Computed values

r2SCAN+U run on BaNiO3 [R-3m] finished: bulk modulus B_0 = 107 GPa